* CH$_3$N$_3$O$_2$S in P$\bar{1}$: rVV10 ΔH$_f$ -0.20 eV per atom
* V$_6$MnCo in Cmmm: HISS average DOS within approximately ±0.4 eV of the Fermi level 0.656 states/eV per atom
* Cd$_5$Mg$_2$Te$_7$ in R3m, -2.4% uniaxial strain along [0001]: r2SCAN meta-GGA mean transverse strain ε$_{trans}$ 0.691 %
* Ge$_4$Sn$_2$S$_3$Te$_3$ in P3m1: DFT (PBEsol) volume 24.0 Å³/atom
* ordered CdS$_{0.2}$Se$_{0.2}$Te$_{0.6}$ in Cm, +4.5% biaxial strain in the (001) plane, other dimensions held: HSE06 hybrid DFT theoretical min. direct gap 1.085 eV, average in-plane stress (σ$_{xx}$ + σ$_{yy}$)/2 (tensile > 0) 3.584 GPa
* Ca$_3$Ta$_2$O$_3$Te$_4$ in P6$_3$: HSE12s volume 23.2 Å³/atom
* Pd$_4$Cu$_3$Sn$_2$ in C2/m, -2% biaxial strain in the (100) plane: HISS volume 14.7 Å³/atom
* NiSbO$_2$ in C222$_1$, spins ferromagnetic: DFT (PBEsol) average DOS within approximately ±0.4 eV of the Fermi level 0.235 states/eV per atom, spin polarization near the Fermi level -62.96 %, maximum atom-resolved spin moment 0.888 Bohr magnetons
* CCl$_3$F$_3$Si in C2/m: DFT-LDA (remark: doubtful: it includes the strain energy of another functional's geometry) ΔH$_f$ -1.56 eV per atom
* WFe$_2$Ni in P4/mmm: r2SCAN meta-GGA net magnetic moment μ 0.51 μ_B/atom
* Rb$_2$LiAsF$_6$ in Fm$\bar{3}$m, -3.6% uniaxial strain along [001], other dimensions held: r2SCAN meta-GGA (remark: doubtful) directionally averaged hole effective mass (harmonic mean) 2.293 m₀
* Sr$_2$Cu$_2$MgO$_2$Se$_2$ in I4/mmm, at 16 GPa: DD-r2SCANH theoretical energy band gap 3.28 eV